Computed values

Task: estimate the r2SCAN+rVV10 result for Sc3CoPd2Ag3Zn3 in Imm2 (remark: doubtful: it includes the strain energy of another functional's geometry).
Answer: energy of mixing from ScPdAgZn and ScCoAgZn in the F-43m structure -2.849 meV/atom